Relaxed structures from a DFT study of Cr at the coincidence interface of Rh(111) with β-Si3N4(0001)

They can include metastable forms and reference structures, such as a clean host or a free molecule. Learned potentials proposed many of the starting structures, and made any amorphous part.

A periodic cell (CrN96Rh124Si72, net moment 0.7 μB), relaxed in r2SCAN with the first 67 atoms held:
293
Lattice="13.4368 0 0 -6.7184 11.6366 0 0 0 22.7301" pbc="T T T"
Rh 10.272 2.327 1.402
Rh 6.217 4.758 1.366
Rh -0.51 6.887 1.366
Rh 3.595 9.337 1.402
Rh -5.709 11.634 1.366
Rh -0.433 11.614 1.402
Rh -0.466 2.345 1.535
Rh 4.921 2.306 1.535
Rh 8.904 4.659 1.485
Rh 2.261 6.991 1.535
Rh -1.768 9.264 1.485
Rh 6.298 9.356 1.485
Rh 11.728 0.051 1.618
Rh 7.529 2.377 1.618
Rh 0.896 9.215 1.618
Rh 3.647 0.031 1.661
Rh 8.957 0.002 1.681
Rh 2.267 2.318 1.717
Rh -1.8 4.586 1.661
Rh 0.871 4.637 1.717
Rh 3.578 4.687 1.717
Rh -3.114 6.835 1.651
Rh 4.869 7.025 1.661
Rh 7.474 7.039 1.651
Rh -4.362 9.404 1.651
N 11.208 1.064 20.898
N 2.041 1.397 20.892
N 6.912 1.42 20.898
N 4.489 4.951 20.892
N 0.186 5.294 20.892
N 8.804 5.269 20.897
N -2.246 8.872 20.897
N 6.876 9.138 20.897
N 2.033 9.158 20.898
Si 5.164 1.6 20.961
Si -1.199 2.488 20.961
Si 9.484 3.67 20.998
Si -1.53 5.523 21.014
Si 5.545 6.323 21.014
Si 2.751 7.554 20.961
Si 5.152 9.348 20.998
Si -1.201 10.26 20.998
Si -4.018 11.432 21.014
N -2.229 3.908 21.07
N 4.496 7.736 21.07
N -2.269 11.634 21.07
N 2.239 3.881 22.198
N 8.957 0.002 22.286
Si 10.708 0.246 22.33
Si 7.87 1.396 22.33
Si 1.521 2.25 22.301
N -0.155 2.424 22.279
N 4.697 2.535 22.279
Si 4.01 4.075 22.301
Si 1.185 5.318 22.301
N 2.175 6.682 22.279
N -4.48 7.76 22.282
Si 1.574 10 22.33
N 9.006 2.753 22.417
Si 8.342 6.039 22.371
N 6.59 6.101 22.415
N -1.86 6.539 22.415
Si -2.683 8.087 22.371
Si 7.775 9.152 22.371
N 4.597 10.22 22.417
N -0.169 10.305 22.417
N -4.733 10.638 22.415
Rh 6.277 1.535 3.685
Rh 11.623 1.557 3.683
Rh 8.926 6.185 3.75
Rh -3.102 8.52 3.749
Rh 2.252 8.551 3.686
Rh 0.882 1.532 3.763
Rh 3.627 1.554 3.825
Rh 8.955 1.56 3.804
Rh -0.47 3.84 3.828
Rh 4.949 3.88 3.764
Rh 7.604 3.885 3.809
Rh 10.296 3.857 3.806
Rh -1.782 6.193 3.791
Rh 0.882 6.227 3.761
Rh 3.559 6.247 3.826
Rh 6.253 6.203 3.792
Rh -0.449 8.524 3.81
Rh 4.908 8.553 3.799
Rh 7.608 8.572 3.75
Rh -4.474 10.878 3.791
Rh -1.771 10.869 3.806
Rh 0.887 10.857 3.805
Rh 3.589 10.86 3.809
Rh 6.279 10.866 3.811
Rh 2.239 3.877 3.875
Rh 2.223 0.791 5.945
Rh -0.428 5.437 5.947
Rh 4.92 5.41 5.947
Rh 8.956 7.759 5.883
Rh 4.955 0.786 5.987
Rh 7.632 0.784 5.979
Rh 10.297 0.757 5.981
Rh 12.969 0.781 5.978
Rh 0.871 3.105 6.013
Rh 3.593 3.082 6.013
Rh 6.276 3.085 5.982
Rh 8.965 3.111 5.997
Rh 11.638 3.074 5.992
Rh 7.604 5.426 5.966
Rh 10.294 5.431 5.966
Rh 2.251 5.45 6.01
Rh -1.785 7.753 5.966
Rh 0.905 7.772 5.98
Rh 3.563 7.778 5.989
Rh 6.272 7.765 5.963
Rh -5.823 10.095 5.97
Rh -3.133 10.08 5.966
Rh -0.459 10.089 5.996
Rh 2.22 10.097 5.981
Rh 4.928 10.076 5.996
Rh 0.884 0.01 8.129
Rh 3.538 0.027 8.096
Cr 8.957 0.001 8.14
Rh 6.267 4.639 8.134
Rh -1.746 4.679 8.101
Rh 4.926 6.934 8.098
Rh -3.176 7.005 8.134
Rh -0.437 6.988 8.131
Rh 7.651 7.006 8.129
Rh -4.481 9.264 8.135
Rh 6.283 0.045 8.156
Rh 2.228 2.326 8.165
Rh 10.332 2.295 8.159
Rh 7.65 2.364 8.193
Rh 3.587 4.646 8.158
Rh 0.902 4.665 8.16
Rh 8.993 4.67 8.183
Rh -1.824 9.335 8.183
Rh 0.841 9.321 8.193
Rh 3.538 9.299 8.157
Rh 6.262 9.271 8.183
Rh 4.938 11.587 8.191
Rh -0.431 2.321 8.268
Rh 4.923 2.341 8.27
Rh 2.228 6.97 8.266
Rh 6.341 6.2 10.187
Rh -1.823 6.271 10.188
Rh -4.52 10.805 10.185
Rh 9.002 1.53 10.298
Rh 10.466 3.845 10.297
Rh 2.242 3.877 10.295
Rh 4.817 8.41 10.297
Rh 3.543 10.832 10.296
Rh 0.892 10.91 10.294
Rh -1.844 11.016 10.295
Rh 11.637 1.408 10.36
Rh 6.401 1.619 10.363
Rh -0.515 8.583 10.444
Rh 2.116 8.608 10.359
Rh 6.26 10.78 10.44
Rh 0.93 1.467 10.51
Rh 3.55 1.703 10.51
Rh -0.298 3.827 10.51
Rh 4.983 3.946 10.507
Rh 7.69 3.914 10.46
Rh 3.467 6.101 10.514
Rh 0.808 6.214 10.504
Rh 8.991 6.208 10.455
Rh 7.593 8.502 10.47
Rh -3.154 8.564 10.467
N 2.077 1.364 12.28
Si 9.312 3.705 12.331
N 4.492 4.993 12.275
N 0.145 5.272 12.277
N 8.635 5.285 12.288
Si -1.577 5.556 12.317
Si 5.599 6.343 12.315
N -2.186 8.715 12.296
N 6.979 9.261 12.296
Si 5.275 9.475 12.33
Si -1.151 10.087 12.33
Si -4.025 11.368 12.318
N 11.235 1.209 12.388
N 6.77 1.366 12.389
Si 5.08 1.556 12.367
Si -1.191 2.577 12.367
N 11.08 3.948 12.384
Si 2.827 7.5 12.367
N 4.597 7.822 12.383
N 2.147 9.058 12.387
N -2.244 11.498 12.383
N 2.238 3.877 13.586
N 2.239 11.635 13.611
Si 10.699 0.241 13.674
Si 7.876 1.386 13.675
Si 1.558 2.276 13.677
N 8.877 2.83 13.749
Si 3.964 4.089 13.676
Si 1.193 5.267 13.676
Si 8.23 6.167 13.715
N 8.957 7.753 13.675
Si -2.744 7.92 13.719
Si 7.947 9.176 13.72
Si 1.577 10.006 13.673
N -0.174 10.149 13.748
N 4.733 10.29 13.748
N -0.174 2.507 13.77
N 4.632 2.474 13.769
N -2.035 6.346 13.786
N 6.512 6.343 13.784
N 2.257 6.653 13.769
N -4.481 10.577 13.787
N 4.484 4.909 15.149
N 4.49 -0.001 15.155
N 11.198 1.041 15.167
N 2.008 1.417 15.151
N 6.935 1.419 15.167
Si 5.193 1.613 15.185
Si -1.2 2.452 15.185
Si 9.434 3.684 15.176
N 11.19 3.867 15.156
N 0.223 5.308 15.15
N 8.723 5.294 15.163
Si -1.529 5.474 15.196
Si 5.505 6.343 15.194
Si 2.723 7.569 15.184
N 4.472 7.768 15.155
N -2.231 8.785 15.165
N 2.02 9.175 15.166
N 6.942 9.189 15.166
Si 5.192 9.381 15.175
Si -1.191 10.206 15.175
Si -3.979 11.453 15.196
N 8.957 0 16.59
Si 10.703 0.192 16.598
Si 7.917 1.416 16.598
Si 1.53 2.268 16.595
N -0.221 2.442 16.621
N 4.713 2.467 16.621
N 8.94 2.849 16.625
N 2.239 3.879 16.579
Si 3.988 4.07 16.594
Si 1.198 5.298 16.595
Si 8.247 6.148 16.607
N -2.006 6.34 16.634
N 6.492 6.323 16.633
N 2.224 6.728 16.621
N -4.48 7.757 16.607
Si -2.731 7.947 16.609
Si 7.918 9.177 16.61
Si 1.532 10.028 16.597
N -0.221 10.197 16.624
N 4.715 10.226 16.624
N -4.49 10.609 16.635
N 11.211 1.026 18.045
N 2.001 1.409 18.041
N 6.942 1.439 18.045
N 4.497 4.908 18.04
N 0.218 5.321 18.04
N 8.721 5.289 18.05
N 2 9.172 18.045
N 4.477 -0.001 18.086
Si 5.188 1.609 18.062
Si -1.202 2.46 18.062
Si 9.45 3.687 18.073
N -2.241 3.881 18.087
Si -1.534 5.493 18.087
Si 5.522 6.34 18.086
Si 2.73 7.569 18.062
N 4.48 7.758 18.086
N -2.224 8.789 18.05
N 6.936 9.197 18.051
Si 5.185 9.367 18.073
Si -1.2 10.22 18.073
Si -3.991 11.442 18.087
N 8.957 0.001 19.508
Si 10.706 0.184 19.481
Si 7.925 1.424 19.481
Si 1.523 2.269 19.476
N -0.226 2.452 19.494
N 4.708 2.46 19.494
N 8.961 2.844 19.524
N 2.239 3.88 19.49
Si 3.992 4.066 19.476
Si 1.201 5.305 19.476
Si 8.257 6.145 19.493
N 6.508 6.319 19.533
N -2.008 6.358 19.533
N 2.234 6.729 19.494
N -4.48 7.759 19.514
Si -2.733 7.96 19.493
Si 7.909 9.171 19.494
Si 1.523 10.032 19.48
N -0.225 10.22 19.523
N 4.698 10.213 19.523
N -4.503 10.6 19.533

A periodic cell (CrN96Rh124Si72, net moment 0.1 μB), relaxed in r2SCAN with the first 67 atoms held:
293
Lattice="13.4368 0 0 -6.7184 11.6366 0 0 0 22.7301" pbc="T T T"
Rh 10.272 2.327 1.402
Rh 6.217 4.758 1.366
Rh -0.51 6.887 1.366
Rh 3.595 9.337 1.402
Rh -5.709 11.634 1.366
Rh -0.433 11.614 1.402
Rh -0.466 2.345 1.535
Rh 4.921 2.306 1.535
Rh 8.904 4.659 1.485
Rh 2.261 6.991 1.535
Rh -1.768 9.264 1.485
Rh 6.298 9.356 1.485
Rh 11.728 0.051 1.618
Rh 7.529 2.377 1.618
Rh 0.896 9.215 1.618
Rh 3.647 0.031 1.661
Rh 8.957 0.002 1.681
Rh 2.267 2.318 1.717
Rh -1.8 4.586 1.661
Rh 0.871 4.637 1.717
Rh 3.578 4.687 1.717
Rh -3.114 6.835 1.651
Rh 4.869 7.025 1.661
Rh 7.474 7.039 1.651
Rh -4.362 9.404 1.651
N 11.208 1.064 20.898
N 2.041 1.397 20.892
N 6.912 1.42 20.898
N 4.489 4.951 20.892
N 0.186 5.294 20.892
N 8.804 5.269 20.897
N -2.246 8.872 20.897
N 6.876 9.138 20.897
N 2.033 9.158 20.898
Si 5.164 1.6 20.961
Si -1.199 2.488 20.961
Si 9.484 3.67 20.998
Si -1.53 5.523 21.014
Si 5.545 6.323 21.014
Si 2.751 7.554 20.961
Si 5.152 9.348 20.998
Si -1.201 10.26 20.998
Si -4.018 11.432 21.014
N -2.229 3.908 21.07
N 4.496 7.736 21.07
N -2.269 11.634 21.07
N 2.239 3.881 22.198
N 8.957 0.002 22.286
Si 10.708 0.246 22.33
Si 7.87 1.396 22.33
Si 1.521 2.25 22.301
N -0.155 2.424 22.279
N 4.697 2.535 22.279
Si 4.01 4.075 22.301
Si 1.185 5.318 22.301
N 2.175 6.682 22.279
N -4.48 7.76 22.282
Si 1.574 10 22.33
N 9.006 2.753 22.417
Si 8.342 6.039 22.371
N 6.59 6.101 22.415
N -1.86 6.539 22.415
Si -2.683 8.087 22.371
Si 7.775 9.152 22.371
N 4.597 10.22 22.417
N -0.169 10.305 22.417
N -4.733 10.638 22.415
Rh 6.288 1.531 3.693
Rh 11.622 1.553 3.689
Rh -3.098 8.522 3.75
Rh 2.253 8.561 3.693
Rh 0.886 1.533 3.764
Rh 3.631 1.554 3.825
Rh 8.957 1.562 3.798
Rh -0.467 3.839 3.827
Rh 4.951 3.88 3.764
Rh 7.606 3.888 3.809
Rh 10.3 3.858 3.804
Rh -1.779 6.195 3.794
Rh 0.882 6.222 3.753
Rh 3.56 6.247 3.827
Rh 6.255 6.203 3.793
Rh 8.929 6.186 3.751
Rh -0.445 8.524 3.811
Rh 4.912 8.551 3.798
Rh 7.612 8.572 3.75
Rh -4.47 10.88 3.791
Rh -1.769 10.869 3.794
Rh 0.887 10.852 3.801
Rh 3.604 10.861 3.792
Rh 6.288 10.868 3.806
Rh 2.242 3.875 3.874
Rh -4.474 7.76 5.883
Rh 2.23 0.788 5.953
Rh 4.958 0.784 5.983
Rh 7.625 0.786 5.957
Rh 10.312 0.763 5.957
Rh 12.976 0.78 5.979
Rh 0.877 3.11 6.015
Rh 3.596 3.082 6.014
Rh 6.28 3.087 5.985
Rh 8.968 3.113 5.994
Rh 11.645 3.075 5.985
Rh -3.138 5.433 5.966
Rh -0.426 5.443 5.956
Rh 2.255 5.449 6.01
Rh 4.925 5.411 5.954
Rh 7.608 5.427 5.967
Rh -1.778 7.757 5.968
Rh 0.91 7.778 5.986
Rh 3.566 7.778 5.987
Rh 6.278 7.765 5.962
Rh -5.813 10.097 5.966
Rh -3.123 10.081 5.967
Rh -0.436 10.079 6.019
Rh 2.226 10.08 5.961
Rh 4.936 10.075 5.99
Rh 0.879 0.009 8.133
Rh 3.565 0.028 8.097
Rh 6.278 4.631 8.138
Rh -1.753 4.657 8.098
Rh 4.922 6.946 8.096
Rh -3.168 7.011 8.134
Rh -0.415 7.02 8.128
Rh 7.657 7.004 8.13
Rh -4.487 9.263 8.135
Rh 3.538 9.293 8.15
Rh 2.239 11.625 8.129
Rh 6.283 0.037 8.152
Rh 2.23 2.325 8.166
Rh 10.348 2.318 8.158
Rh 7.657 2.371 8.2
Rh 3.596 4.642 8.163
Rh 0.903 4.674 8.161
Rh 8.996 4.676 8.182
Rh -1.806 9.337 8.176
Cr 0.833 9.335 8.24
Rh 6.281 9.271 8.18
Rh 4.949 11.584 8.188
Rh -0.422 2.323 8.272
Rh 4.92 2.356 8.275
Rh 2.227 6.979 8.258
Rh 6.338 6.205 10.185
Rh -1.816 6.271 10.181
Rh -4.504 10.806 10.18
Rh 9.016 1.559 10.324
Rh 10.475 3.847 10.297
Rh 2.246 3.879 10.294
Rh 4.821 8.407 10.289
Rh 2.137 8.606 10.324
Rh 3.577 10.815 10.325
Rh 0.881 10.878 10.295
Rh -1.831 11.012 10.298
Rh 11.646 1.409 10.362
Rh 6.41 1.614 10.362
Rh -0.483 8.59 10.358
Rh 6.275 10.783 10.44
Rh 0.937 1.47 10.508
Rh 3.553 1.7 10.509
Rh -0.291 3.836 10.518
Rh 4.985 3.943 10.515
Rh 7.689 3.916 10.467
Rh 3.475 6.1 10.509
Rh 0.814 6.222 10.504
Rh 8.995 6.213 10.456
Rh 7.601 8.501 10.479
Rh -3.137 8.554 10.481
N 2.072 1.363 12.28
Si 9.306 3.691 12.33
N 4.485 4.993 12.276
N 0.134 5.276 12.275
N 8.62 5.273 12.281
Si -1.59 5.567 12.317
Si 5.584 6.349 12.312
N -2.249 8.743 12.329
N 6.958 9.273 12.29
Si 5.249 9.486 12.324
Si -1.172 10.07 12.332
Si -4.028 11.365 12.318
N 11.218 1.217 12.388
N 6.763 1.378 12.39
Si 5.074 1.56 12.368
Si -1.201 2.583 12.368
N 11.072 3.955 12.384
Si 2.807 7.498 12.359
N 4.579 7.828 12.379
N 2.114 9.055 12.367
N -2.247 11.503 12.381
N 2.228 3.878 13.584
N 2.226 11.632 13.608
Si 10.685 0.244 13.673
Si 7.867 1.385 13.675
Si 1.55 2.276 13.676
Si 3.955 4.089 13.676
Si 1.182 5.268 13.675
Si 8.212 6.159 13.711
N 8.929 7.748 13.68
Si -2.774 7.925 13.733
Si 7.928 9.178 13.717
Si 1.561 10.002 13.665
N -0.189 10.142 13.748
N -0.183 2.506 13.769
N 4.622 2.474 13.771
N 8.871 2.827 13.755
N 6.496 6.341 13.78
N -2.049 6.352 13.788
N 2.247 6.654 13.766
N 4.719 10.293 13.75
N -4.495 10.577 13.786
N 4.474 4.91 15.15
N 0.214 5.309 15.149
N 11.188 1.042 15.166
N 2 1.417 15.15
N 6.925 1.418 15.168
Si 5.183 1.612 15.185
Si -1.209 2.453 15.184
Si 9.426 3.683 15.177
N 11.182 3.869 15.156
N 8.71 5.291 15.161
Si -1.539 5.478 15.195
Si 5.494 6.343 15.193
Si 2.714 7.57 15.181
N 4.462 7.769 15.153
N -2.248 8.786 15.176
N 2.011 9.174 15.16
N 6.929 9.192 15.166
Si 5.181 9.382 15.176
Si -1.204 10.202 15.176
Si -3.989 11.451 15.194
N -2.239 11.635 15.154
N 8.95 -0.001 16.588
Si 10.695 0.193 16.598
Si 7.91 1.415 16.598
Si 1.522 2.268 16.594
N -0.228 2.441 16.62
N 4.706 2.466 16.622
N 8.934 2.848 16.626
N 2.231 3.879 16.579
Si 3.98 4.069 16.595
Si 1.191 5.298 16.593
Si 8.238 6.147 16.606
N -2.014 6.34 16.637
N 6.484 6.323 16.631
N 2.217 6.728 16.619
N 8.948 7.756 16.61
Si -2.74 7.946 16.616
Si 7.91 9.177 16.608
Si 1.525 10.028 16.593
N -0.229 10.195 16.622
N 4.706 10.226 16.625
N -4.499 10.609 16.635
N 11.206 1.026 18.045
N 1.996 1.409 18.04
N 6.937 1.439 18.046
N 4.492 4.908 18.04
N 0.214 5.321 18.041
N 8.716 5.288 18.048
N 1.996 9.172 18.042
Si 5.183 1.608 18.062
Si -1.207 2.46 18.062
Si 9.445 3.687 18.073
N 11.191 3.881 18.087
Si -1.538 5.492 18.088
Si 5.517 6.339 18.085
Si 2.725 7.569 18.06
N 4.475 7.758 18.086
N -2.229 8.789 18.055
N 6.931 9.197 18.052
Si 5.18 9.367 18.073
Si -1.205 10.22 18.073
Si -3.996 11.442 18.086
N -2.246 11.635 18.086
N 8.955 0.001 19.508
Si 10.704 0.184 19.481
Si 7.922 1.424 19.48
Si 1.521 2.268 19.476
N -0.228 2.452 19.493
N 4.705 2.459 19.495
N 8.959 2.844 19.525
N 2.236 3.88 19.49
Si 3.99 4.066 19.477
Si 1.199 5.305 19.475
Si 8.255 6.145 19.492
N 6.505 6.318 19.531
N -2.011 6.357 19.534
N 2.232 6.729 19.494
N 8.954 7.758 19.515
Si -2.735 7.959 19.496
Si 7.907 9.171 19.493
Si 1.521 10.031 19.479
N -0.227 10.22 19.523
N 4.696 10.213 19.524
N -4.505 10.6 19.533

A periodic cell (CrN96Rh124Si72, net moment 0.2 μB), relaxed in r2SCAN with the first 67 atoms held:
293
Lattice="13.4368 0 0 -6.7184 11.6366 0 0 0 22.7301" pbc="T T T"
Rh 10.272 2.327 1.402
Rh 6.217 4.758 1.366
Rh -0.51 6.887 1.366
Rh 3.595 9.337 1.402
Rh -5.709 11.634 1.366
Rh -0.433 11.614 1.402
Rh -0.466 2.345 1.535
Rh 4.921 2.306 1.535
Rh 8.904 4.659 1.485
Rh 2.261 6.991 1.535
Rh -1.768 9.264 1.485
Rh 6.298 9.356 1.485
Rh 11.728 0.051 1.618
Rh 7.529 2.377 1.618
Rh 0.896 9.215 1.618
Rh 3.647 0.031 1.661
Rh 8.957 0.002 1.681
Rh 2.267 2.318 1.717
Rh -1.8 4.586 1.661
Rh 0.871 4.637 1.717
Rh 3.578 4.687 1.717
Rh -3.114 6.835 1.651
Rh 4.869 7.025 1.661
Rh 7.474 7.039 1.651
Rh -4.362 9.404 1.651
N 11.208 1.064 20.898
N 2.041 1.397 20.892
N 6.912 1.42 20.898
N 4.489 4.951 20.892
N 0.186 5.294 20.892
N 8.804 5.269 20.897
N -2.246 8.872 20.897
N 6.876 9.138 20.897
N 2.033 9.158 20.898
Si 5.164 1.6 20.961
Si -1.199 2.488 20.961
Si 9.484 3.67 20.998
Si -1.53 5.523 21.014
Si 5.545 6.323 21.014
Si 2.751 7.554 20.961
Si 5.152 9.348 20.998
Si -1.201 10.26 20.998
Si -4.018 11.432 21.014
N -2.229 3.908 21.07
N 4.496 7.736 21.07
N -2.269 11.634 21.07
N 2.239 3.881 22.198
N 8.957 0.002 22.286
Si 10.708 0.246 22.33
Si 7.87 1.396 22.33
Si 1.521 2.25 22.301
N -0.155 2.424 22.279
N 4.697 2.535 22.279
Si 4.01 4.075 22.301
Si 1.185 5.318 22.301
N 2.175 6.682 22.279
N -4.48 7.76 22.282
Si 1.574 10 22.33
N 9.006 2.753 22.417
Si 8.342 6.039 22.371
N 6.59 6.101 22.415
N -1.86 6.539 22.415
Si -2.683 8.087 22.371
Si 7.775 9.152 22.371
N 4.597 10.22 22.417
N -0.169 10.305 22.417
N -4.733 10.638 22.415
Rh 6.283 1.539 3.692
Rh 11.616 1.557 3.688
Rh -3.105 8.524 3.749
Rh 2.247 8.563 3.696
Rh 7.606 8.575 3.749
Rh 0.881 1.537 3.764
Rh 3.626 1.559 3.825
Rh 8.953 1.57 3.796
Rh -0.472 3.845 3.829
Rh 4.947 3.885 3.766
Rh 7.6 3.893 3.808
Rh 10.295 3.864 3.805
Rh -1.784 6.198 3.793
Rh 0.879 6.231 3.759
Rh 6.25 6.208 3.793
Rh 8.925 6.191 3.75
Rh 3.557 6.251 3.825
Rh -0.453 8.527 3.809
Rh 4.906 8.554 3.797
Rh -4.476 10.883 3.791
Rh -1.773 10.874 3.802
Rh 0.882 10.859 3.799
Rh 3.591 10.864 3.801
Rh 6.281 10.871 3.808
Rh 2.238 3.886 3.876
Rh -4.484 7.767 5.882
Rh 2.221 0.798 5.952
Rh 4.949 0.798 5.985
Rh 7.616 0.797 5.955
Rh 10.303 0.772 5.958
Rh 12.97 0.79 5.974
Rh 0.872 3.114 6.013
Rh 3.588 3.092 6.013
Rh 6.272 3.099 5.986
Rh 8.961 3.123 5.994
Rh 11.638 3.084 5.993
Rh -0.431 5.448 5.955
Rh 4.918 5.422 5.956
Rh 7.6 5.436 5.967
Rh 10.291 5.442 5.966
Rh 2.248 5.457 6.01
Rh -1.786 7.762 5.969
Rh 0.902 7.779 5.984
Rh 3.557 7.786 5.991
Rh 6.267 7.774 5.963
Rh -5.824 10.102 5.97
Rh -3.136 10.088 5.964
Rh -0.465 10.097 5.991
Rh 2.217 10.089 5.959
Rh 4.933 10.086 5.979
Rh 0.867 0.018 8.13
Rh 3.551 0.038 8.095
Rh 8.95 0.012 8.132
Rh 6.267 4.644 8.142
Rh -1.753 4.679 8.1
Rh -3.18 7.016 8.135
Rh -0.432 7.008 8.136
Rh 4.908 6.96 8.1
Rh 7.645 7.018 8.127
Rh -4.485 9.274 8.132
Rh 6.264 0.057 8.154
Rh 2.224 2.337 8.169
Rh 10.331 2.316 8.16
Rh 7.646 2.384 8.198
Rh 0.899 4.681 8.166
Rh 3.584 4.662 8.168
Rh 8.988 4.683 8.182
Rh -1.827 9.343 8.181
Rh 0.851 9.323 8.242
Rh 3.531 9.302 8.171
Rh 6.253 9.279 8.186
Rh 4.939 11.596 8.181
Rh -0.431 2.333 8.268
Rh 4.914 2.358 8.275
Rh 2.222 6.995 8.3
Rh 6.324 6.225 10.182
Rh -1.827 6.278 10.187
Rh -4.522 10.815 10.176
Rh 8.995 1.583 10.335
Rh 2.233 3.893 10.3
Rh 10.471 3.856 10.292
Rh 4.765 8.413 10.308
Rh 3.543 10.824 10.302
Rh 0.862 10.924 10.322
Rh -1.85 11.033 10.293
Rh 11.641 1.423 10.36
Rh 6.38 1.661 10.374
Rh -0.508 8.588 10.429
Cr 2.075 8.687 10.388
Rh 6.244 10.788 10.43
Rh 0.927 1.469 10.514
Rh 3.544 1.718 10.522
Rh -0.302 3.825 10.509
Rh 7.679 3.946 10.482
Rh 4.971 3.965 10.503
Rh 3.433 6.134 10.521
Rh 0.794 6.245 10.505
Rh 8.987 6.219 10.459
Rh 7.604 8.512 10.472
Rh -3.178 8.564 10.476
N 2.084 1.356 12.279
Si 9.316 3.665 12.325
N 4.492 4.994 12.282
N 8.618 5.248 12.274
N 0.149 5.278 12.282
Si -1.574 5.548 12.313
Si 5.598 6.343 12.316
N -2.18 8.708 12.289
N 2.103 9.004 12.32
N 6.979 9.247 12.297
Si 5.276 9.473 12.325
Si -1.139 10.079 12.319
Si -4.024 11.354 12.314
N 11.24 1.202 12.388
N 6.772 1.336 12.389
Si 5.08 1.537 12.373
Si -1.185 2.571 12.368
N 11.081 3.94 12.381
Si 2.842 7.454 12.39
N 4.596 7.821 12.404
N -2.242 11.483 12.383
N 2.242 3.868 13.587
N 2.244 11.601 13.592
Si 10.703 0.228 13.669
Si 7.881 1.357 13.672
Si 1.563 2.267 13.677
Si 3.969 4.08 13.676
Si 1.191 5.255 13.683
Si 8.231 6.146 13.705
N 8.96 7.735 13.664
Si -2.74 7.91 13.712
Si 7.948 9.159 13.717
Si 1.585 9.965 13.651
N -0.165 10.125 13.741
N 4.732 10.276 13.748
N -0.169 2.499 13.77
N 4.639 2.465 13.77
N 8.882 2.804 13.754
N -2.035 6.335 13.784
N 6.516 6.333 13.783
N 2.263 6.635 13.792
N -4.48 10.563 13.784
N -2.223 11.623 15.149
N 11.199 1.03 15.163
N 2.013 1.406 15.15
N 6.939 1.4 15.166
Si 5.198 1.601 15.184
Si -1.198 2.442 15.183
Si 9.435 3.669 15.175
N 11.191 3.856 15.154
N 4.489 4.899 15.15
N 0.222 5.297 15.155
N 8.724 5.28 15.158
Si -1.53 5.465 15.195
Si 5.511 6.331 15.195
Si 2.732 7.554 15.198
N 4.478 7.756 15.162
N -2.23 8.775 15.16
N 2.027 9.157 15.157
N 6.945 9.178 15.165
Si 5.196 9.37 15.175
Si -1.185 10.192 15.168
Si -3.974 11.44 15.193
Si 10.706 0.183 16.595
Si 7.92 1.405 16.598
Si 1.532 2.259 16.593
N -0.22 2.432 16.62
N 4.718 2.458 16.619
N 8.942 2.84 16.626
N 2.241 3.87 16.579
Si 3.991 4.061 16.594
Si 1.199 5.288 16.598
Si 8.251 6.138 16.603
N -2.005 6.332 16.633
N 6.497 6.314 16.633
N 2.227 6.717 16.631
N 8.96 7.749 16.602
Si -2.729 7.939 16.605
Si 7.921 9.169 16.609
Si 1.536 10.018 16.588
N -0.217 10.185 16.618
N 4.718 10.217 16.622
N -4.487 10.6 16.634
N 2.242 11.626 16.583
N 11.212 1.021 18.042
N 2.003 1.403 18.041
N 6.944 1.431 18.045
N 4.499 4.902 18.039
N 0.218 5.314 18.043
N 8.724 5.284 18.048
N -2.222 8.783 18.047
N 2.003 9.167 18.041
Si 5.191 1.602 18.062
Si -1.201 2.455 18.061
Si 9.451 3.681 18.073
N 11.197 3.875 18.085
Si -1.534 5.487 18.087
Si 5.525 6.333 18.085
Si 2.733 7.564 18.066
N 4.482 7.752 18.088
N 6.939 9.191 18.05
Si 5.187 9.362 18.074
Si -1.197 10.214 18.069
Si -3.988 11.436 18.086
N -2.239 11.629 18.084
Si 10.707 0.182 19.48
Si 7.926 1.421 19.481
Si 1.524 2.266 19.475
N -0.226 2.449 19.493
N 4.709 2.456 19.492
N 8.962 2.841 19.525
N 2.24 3.877 19.49
Si 3.993 4.064 19.476
Si 1.201 5.302 19.478
Si 8.259 6.143 19.491
N 6.509 6.315 19.532
N -2.008 6.356 19.532
N 2.234 6.726 19.497
N -4.479 7.756 19.513
Si -2.731 7.958 19.492
Si 7.91 9.169 19.494
Si 1.524 10.029 19.477
N -0.224 10.216 19.521
N 4.699 10.21 19.522
N -4.501 10.597 19.534
N 2.24 11.635 19.507
